Computed values

Formula	Symmetry	System	Method	Remark	Result
MgNiO2	P4/mmm	temperature: 300	r2SCAN+U	without scattering by spins	lattice thermal conductivity along the most conductive direction at 300 K (BTE, r2SCAN+U) 46.78 W/m·K; κl,avg (300 K, isotopically pure, BTE, r²SCAN+U) 48.05 W/m·K; a-axis lattice thermal conductivity κ_lat at 300 K (r2SCAN+U, phonon BTE) 46.78 W/m·K; κ_lat,b (300 K, BTE, r²SCAN+U) 46.78 W/m·K; c-axis lattice thermal conductivity at 300 K from the Boltzmann transport equation with r2SCAN+U 42.74 W/m·K
NaCa2ScO4	I4/mmm	-	DFT (r2SCAN)	-	average volume per atom 12.6 Å³ per atom